Calculations on an O atom (bonded to 1 In and 3 Ga at 1.86 to 2.40 Å) in amorphous InGaO_x (In/Ga = 1/5) (defect-free, quenched sample 7) with r2SCAN meta-GGA (remark: such values missed their lab check; a learned potential made the glass; the sign means little, as η is near 1) yield a ¹⁷O QCC (C_Q) of 2.54 MHz and an electric field gradient asymmetry parameter of 0.93. Calculations on an O atom (bonded to 3 In and 1 Zn; 2.92 Å from the defect) at an O vacancy holding two H (charge 0; as two H on metals; the missing O was bonded to 4 In; nearest metals In at 2.1 Å, In at 2.2 Å, In at 2.5 Å, In at 2.5 Å and Ga at 3.6 Å) in non-crystalline In–Ga–Zn oxide with [In]:[Ga]:[Zn] = 3:1:2 with HSE06 on r2SCAN geometries (remark: such values missed their lab check; a learned potential made the glass; the sign means little, as η is near 1) yield a ¹⁷O QCC (C_Q) of -2.79 MHz. Calculations on an O atom (bonded to 1 In and 2 Ga; 3.44 Å from the defect) at an O vacancy (charge +2; the missing O was bonded to 1 In and 1 Ga; nearest metals In at 2.3 Å, Zn at 2.9 Å, Ga at 3.1 Å, In at 3.2 Å and In at 3.3 Å) in amorphous InGaZnO4 (cooled at 3 K/ps) with r2SCAN meta-GGA (remark: such values missed their lab check; a learned potential made the glass; includes a lasting rearrangement of the glass) yield a ¹⁷O QCC (C_Q) of -3.70 MHz and an electric field gradient asymmetry parameter of 0.86. With LAK on r2SCAN geometries, we obtain for an O atom (bonded to 1 In, 2 Ga and 1 Zn; 2.98 Å from the defect) at interstitial H (charge -1; as H on metal; nearest metals Ga at 1.5 Å, Ga at 2.6 Å, Ga at 2.8 Å, Ga at 3.4 Å and Zn at 3.4 Å) in non-crystalline In–Ga–Zn oxide with [In]:[Ga]:[Zn] = 1:2:1 (remark: such values missed their lab check; a learned potential made the glass; usually not the lowest form at this charge; includes a lasting rearrangement of the glass; the sign means little, as η is near 1) a ¹⁷O QCC (C_Q) of 2.34 MHz. With HSE06 on r2SCAN geometries, we obtain for an O atom (bonded to 3 In and 1 Zn at 2.00 to 2.21 Å) in non-crystalline In–Ga–Zn oxide with [In]:[Ga]:[Zn] = 10:1:1 (defect-free, quenched sample 5) (remark: such values missed their lab check; a learned potential made the glass) a ¹⁷O QCC (C_Q) of -1.94 MHz. Calculations on an O atom (bonded to 3 In and 1 Ga; 3.41 Å from the defect) at an O vacancy holding two H (charge +2; as one H on metal and a hydroxyl; the missing O was bonded to 2 In and 2 Ga; nearest metals Ga at 2.0 Å, In at 2.3 Å, Ga at 2.3 Å, In at 3.0 Å and In at 3.3 Å) in amorphous InGaO_x (In/Ga = 1/1) with HSE06 on r2SCAN geometries (remark: such values missed their lab check; a learned potential made the glass) yield a ¹⁷O QCC (C_Q) of 2.25 MHz. With LAK on r2SCAN geometries, we obtain for an O atom (bonded to 1 In and 2 Ga; 2.55 Å from the defect) at interstitial H (charge -1; as H on metal; nearest metals In at 1.9 Å, In at 1.9 Å, Ga at 3.2 Å, Ga at 3.3 Å and Ga at 3.3 Å) in amorphous In-Ga-Zn oxide (In:Ga:Zn = 3:1:1) (remark: such values missed their lab check; a learned potential made the glass; usually not the lowest form at this charge) a ¹⁷O QCC (C_Q) of 3.56 MHz. With r2SCAN meta-GGA, we obtain for an O atom (bonded to 2 Ga and 1 Zn; 2.69 Å from the defect) at an O vacancy holding one H (charge -1; as H on metal; the missing O was bonded to 1 In and 2 Ga; nearest metals Ga at 1.7 Å, In at 1.8 Å, Ga at 2.1 Å, Ga at 3.0 Å and Ga at 3.5 Å) in non-crystalline In–Ga–Zn oxide with [In]:[Ga]:[Zn] = 2:3:1 (remark: such values missed their lab check; a learned potential made the glass; the structure isn't a minimum in HSE06; metals trap two of the electrons, and in HSE06 such forms are almost never as stable as charge +1; includes a lasting rearrangement of the glass) a ¹⁷O QCC (C_Q) of 5.06 MHz and an electric field gradient asymmetry parameter of 0.38. Calculations on an O atom (bonded to 3 In; 3.62 Å from the defect) at interstitial H (charge +1; as a hydroxyl; nearest metals In at 2.5 Å, In at 2.6 Å, Ga at 2.6 Å, Zn at 2.7 Å and In at 2.7 Å) in non-crystalline In–Ga–Zn oxide with [In]:[Ga]:[Zn] = 2:1:3 with LAK on r2SCAN geometries (remark: such values missed their lab check; a learned potential made the glass) yield a ¹⁷O QCC (C_Q) of 4.98 MHz. Calculations on an O atom (bonded to 3 In and 1 Zn at 2.07 to 2.20 Å) in non-crystalline In–Ga–Zn oxide with [In]:[Ga]:[Zn] = 3:2:1 (defect-free, quenched sample 6) with r2SCAN meta-GGA (remark: such values missed their lab check; a learned potential made the glass) yield a ¹⁷O QCC (C_Q) of 2.06 MHz and an electric field gradient asymmetry parameter of 0.15. With r2SCAN meta-GGA, we obtain for an O atom (bonded to 2 In and 2 Zn; 3.68 Å from the defect) at interstitial H (charge -1; as a hydroxyl; nearest metals Zn at 2.2 Å, In at 2.4 Å, Zn at 2.4 Å, Zn at 2.7 Å and Zn at 3.0 Å) in non-crystalline In–Ga–Zn oxide with [In]:[Ga]:[Zn] = 1:1:2 (remark: such values missed their lab check; a learned potential made the glass; it may ionize in a larger cell; metals trap two of the electrons, and in HSE06 such forms are almost never as stable as charge +1) a ¹⁷O QCC (C_Q) of -3.68 MHz and an electric field gradient asymmetry parameter of 0.81. Calculations on an O atom (bonded to 2 In and 2 Zn; 3.97 Å from the defect) at an O vacancy holding one H (charge -1; as H on metal; the missing O was bonded to 2 Ga and 2 Zn; nearest metals Zn at 1.8 Å, Zn at 2.2 Å, Ga at 2.7 Å, Ga at 3.1 Å and Ga at 3.4 Å) in non-crystalline In–Ga–Zn oxide with [In]:[Ga]:[Zn] = 1:3:6 with r2SCAN meta-GGA (remark: such values missed their lab check; a learned potential made the glass; it may ionize in a larger cell; metals trap two of the electrons, and in HSE06 such forms are almost never as stable as charge +1) yield a ¹⁷O QCC (C_Q) of 2.37 MHz and an electric field gradient asymmetry parameter of 0.46. With HSE06 on r2SCAN geometries, we obtain for an O atom (bonded to 3 In and 1 Ga at 2.00 to 2.24 Å) (the lower in coupling of 2 such) in amorphous InGaO_x (In/Ga = 2/1) (defect-free, quenched sample 3) (remark: such values missed their lab check; a learned potential made the glass) a ¹⁷O QCC (C_Q) of -2.03 MHz. With HSE06 on r2SCAN geometries, we obtain for an O atom (bonded to 3 In; 2.62 Å from the defect) at interstitial H (charge -1; as H on metal; nearest metals In at 1.8 Å, In at 1.9 Å, In at 2.8 Å, Ga at 3.1 Å and In at 3.5 Å) in non-crystalline In–Ga–Zn oxide with [In]:[Ga]:[Zn] = 5:1:6 (remark: such values missed their lab check; a learned potential made the glass; usually not the lowest form at this charge; includes a lasting rearrangement of the glass) a ¹⁷O QCC (C_Q) of 4.19 MHz. Calculations on an O atom (bonded to 2 In and 2 Zn at 1.92 to 2.23 Å) in amorphous InZnO_x (In/Zn = 1/2) (defect-free, quenched sample 4) with HSE06 on r2SCAN geometries (remark: such values missed their lab check; a learned potential made the glass) yield a ¹⁷O QCC (C_Q) of -1.77 MHz. With r2SCAN meta-GGA, we obtain for an O atom (bonded to 2 In and 2 Zn at 1.98 to 2.21 Å) in amorphous InZnO_x (In/Zn = 1/5) (defect-free, quenched sample 5) (remark: such values missed their lab check; a learned potential made the glass) a ¹⁷O QCC (C_Q) of 1.83 MHz and an electric field gradient asymmetry parameter of 0.85. Calculations on an O atom (bonded to 3 In and 1 Ga; 3.51 Å from the defect) at interstitial H (charge -1; as a hydroxyl; nearest metals Ga at 2.3 Å, In at 2.6 Å, In at 2.8 Å, Ga at 3.0 Å and In at 3.3 Å) in amorphous InGaO_x (In/Ga = 3/1) with LAK on r2SCAN geometries (remark: such values missed their lab check; a learned potential made the glass; the structure isn't a minimum in HSE06; it may ionize in a larger cell; metals trap two of the electrons, and in HSE06 such forms are almost never as stable as charge +1; includes a lasting rearrangement of the glass) yield a ¹⁷O QCC (C_Q) of -3.15 MHz. Calculations on an O atom (bonded to 2 In and 2 Zn; to 2 In and 1 Zn without the defect; 2.96 Å from the defect) at two interstitial H from a split H2 (charge 0; as one H on metal and a hydroxyl; the metals nearest to either H are Zn at 1.6 Å, Zn at 1.7 Å, In at 2.6 Å, Zn at 2.6 Å and In at 2.6 Å) in amorphous InZnO_x (In/Zn = 2/1) with LAK on r2SCAN geometries (remark: such values missed their lab check; a learned potential made the glass) yield a ¹⁷O QCC (C_Q) of 3.28 MHz. Calculations on an O atom (bonded to 2 Ga and 2 Zn at 1.96 to 2.07 Å) in amorphous Ga-Zn oxide (Ga:Zn = 5:1) (defect-free, quenched sample 4) with r2SCAN meta-GGA (remark: such values missed their lab check; a learned potential made the glass; the sign means little, as η is near 1) yield a ¹⁷O QCC (C_Q) of -1.92 MHz and an electric field gradient asymmetry parameter of 0.96. Calculations on an O atom (bonded to 4 Zn at 1.92 to 2.19 Å) in amorphous InZnO_x (In/Zn = 1/3) (defect-free, quenched sample 6) with r2SCAN meta-GGA (remark: such values missed their lab check; a learned potential made the glass) yield a ¹⁷O QCC (C_Q) of 3.59 MHz and an electric field gradient asymmetry parameter of 0.22. Calculations on an O atom (bonded to 1 In and 2 Ga; 3.49 Å from the defect) at an O vacancy holding one H (charge -1; as H on metal; the missing O was bonded to 3 Ga; nearest metals Ga at 1.6 Å, In at 2.2 Å, Ga at 2.3 Å, Ga at 2.9 Å and Ga at 3.4 Å) in amorphous InGaO_x (In/Ga = 1/2) with HSE06 on r2SCAN geometries (remark: such values missed their lab check; a learned potential made the glass; metals trap two of the electrons, and in HSE06 such forms are almost never as stable as charge +1) yield a ¹⁷O QCC (C_Q) of 5.46 MHz. Calculations on an O atom (bonded to 3 In and 1 Zn at 1.93 to 2.32 Å) in amorphous InZnO_x (In/Zn = 1/1) (defect-free, quenched sample 7) with HSE06 on r2SCAN geometries (remark: such values missed their lab check; a learned potential made the glass) yield a ¹⁷O QCC (C_Q) of -1.53 MHz. Calculations on an O atom (neighbours In at 2.08 Å (which has 5 O), In at 2.12 Å (3 O), In at 2.15 Å (6 O); 2.79 Å from the defect) at an O vacancy (charge 0; the missing O was bonded to 3 In; nearest metals In at 1.8 Å, In at 2.0 Å, In at 2.6 Å, In at 3.5 Å and In at 3.8 Å) in amorphous In2O3 with HSE06 on r2SCAN geometries (remark: such values missed their lab check; a learned potential made the glass; the structure isn't a minimum in HSE06) yield a ¹⁷O QCC (C_Q) of 5.16 MHz and an electric field gradient asymmetry parameter of 0.31. With r2SCAN meta-GGA, we obtain for an O atom (bonded to 1 Ga and 2 Zn at 1.82 to 1.98 Å) in amorphous GaZnO_x (Ga/Zn = 2/1) (defect-free, quenched sample 3) (remark: such values missed their lab check; a learned potential made the glass) a ¹⁷O QCC (C_Q) of 4.82 MHz and an electric field gradient asymmetry parameter of 0.55.